Calculated properties

Task: estimate the ωB97M-V/SMD//B3LYP-D4 result for the aqueous cleavage of the Si-F bond of Si(OH)3-F by HO2⁻ (keeping its O-O bond) (3 extra explicit H2O, [etchant] = 1 M, associative pathway) (remark: this method missed its lab check).
Answer: gas-phase electronic part of the Gibbs energy barrier at 25 °C 20.8 kJ/mol, continuum solvation part of the Gibbs energy barrier at 25 °C 9.0 kJ/mol, zero-point part of the Gibbs energy barrier at 25 °C -1.3 kJ/mol, thermal enthalpy part of the Gibbs energy barrier at 25 °C -1.8 kJ/mol and entropic (-TΔS) part of the Gibbs energy barrier at 25 °C 4.3 kJ/mol

Q: What does ωB97M-V/SMD//B3LYP-D4 give for aqueous-phase Ge–H bond breaking by the OH⁻ ion in GeH(GeH3)2-H (a molecular model of germanium) (no further explicit waters, etchant at 1 mol/L, direct path with no adduct) (remark: this method missed its lab check; rough, as its top isn't a saddle; with so few waters the separated reactants lie too high, so the etchant seems too reactive; ωB97M-V's barriers for Ge and SiGe are far above those from measured etch rates)?
A: The gas-phase electronic part of the Gibbs energy barrier at 25 °C is -51.0 kJ/mol, the continuum solvation part of the Gibbs energy barrier at 25 °C is 105.8 kJ/mol, the zero-point part of the Gibbs energy barrier at 25 °C is -3.4 kJ/mol, the thermal enthalpy part of the Gibbs energy barrier at 25 °C is -0.2 kJ/mol and the entropic (-TΔS) part of the Gibbs energy barrier at 25 °C is 28.7 kJ/mol.